Simulation summary

Task: estimate the rev-vdW-DF2 result for adsorbed SiHI on Ni/Si-terminated NiSi(111) (remark: this method missed its lab check).
Answer: E_f [SiH₄(g)/HI(g)/H₂(g) reference] -1.77 eV